DFT results

InAlS2 (indium aluminum sulfide) [I4/mcm, #140] by rev-vdW-DF2 → magnetization M 0.00 μB per atom
Ti2BN [Cmcm, #63] by r2SCAN → magnetization M 0.00 μB per atom
LaCuAl4Ge2 (lanthanum copper aluminum germanide) [R-3m, #166] by r2SCAN → magnetization M 0.00 μB per atom
Sn3IrPO4 [R3, #146] by PBE → magnetization M 0.00 μB per atom
MgMnBr4 [R-3m] by r2SCAN+U+rVV10 (remark: the magnetic order is undecided) → magnetization M 0.83 μB per atom
Ni2Cu7Zn7Al3 intermetallic [R3m, #160] by r2SCAN → magnetization M 0.00 μB per atom
AgTaO3 (silver tantalum oxide) [C2/c, #15] by r2SCAN → magnetization M 0.00 μB per atom
SrSn(CO3)2 [R3m, #160] by r2SCAN → magnetization M 0.00 μB per atom
MgGa intermetallic [Cmcm, #63] by r2SCAN → magnetization M 0.00 μB per atom
CsCl-type MgRh by PBEsol → magnetization M 0.00 μB per atom
YAsTe [P4/nmm, #129] by r2SCAN+rVV10 → magnetization M 0.00 μB per atom
Y3Ge4 (yttrium germanide) [Cmcm, #63] by r2SCAN → magnetization M 0.00 μB per atom
WO3 (tungsten oxide) [P2_12_12_1, #19] by r2SCAN → magnetization M 0.00 μB per atom
NaAlS2 [Pna21] by r2SCAN+rVV10 → magnetization M 0.00 μB per atom
K2PbCl6 [P-31m] by r2SCAN+rVV10 → magnetization M 0.00 μB per atom
Mg2OsSi [P63/mmc] by r2SCAN → magnetization M 0.00 μB per atom
Mo2AlSi3 [P4mm] by r2SCAN → magnetization M 0.00 μB per atom
Cs2TlBiF6 [Fm-3m] by r2SCAN+rVV10 → magnetization M 0.00 μB per atom
CsBrF4 [Immm, #71] by r2SCAN+rVV10 → magnetization M 0.00 μB per atom
RePCl [P2_1/c, #14] by r2SCAN → magnetization M 0.00 μB per atom
IrSbAs [P2_1/c, #14] by r2SCAN → magnetization M 0.00 μB per atom
PbIBr [R-3m] by r2SCAN+rVV10 → magnetization M 0.00 μB per atom
TaO(AsO4) [Pnma, #62] by PBEsol → magnetization M 0.00 μB per atom
Ti2BC [C2/m, #12] by r2SCAN (remark: the magnetic order is undecided) → magnetization M 0.00 μB per atom
CaAl2H2 (calcium aluminum hydride) [P6/mmm, #191] by r2SCAN → magnetization M 0.00 μB per atom
NaLiMg2F6 (sodium lithium magnesium fluoride) [R3, #146] by PBEsol → magnetization M 0.00 μB per atom
Pr2Ni5B4 (praseodymium nickel boride) [C2/m, #12] by r2SCAN (remark: 4f moments left out) → magnetization M 0.00 μB per atom
Mg6CoGe2H6 [P-3m1, #164] by r2SCAN (remark: the magnetic order is undecided) → magnetization M 0.06 μB per atom
RbSbCl6 [C2/c] by r2SCAN → magnetization M 0.00 μB per atom
Ta3Mo2Rh3Si4 (tantalum molybdenum rhodium silicide) [Pm, #6] by r2SCAN → magnetization M 0.00 μB per atom
YTh3C2 (yttrium thorium carbide) [R3m, #160] by PBEsol → magnetization M 0.00 μB per atom
LiZnBO3 [C2/c, #15] by HSE06 → magnetization M 0.00 μB per atom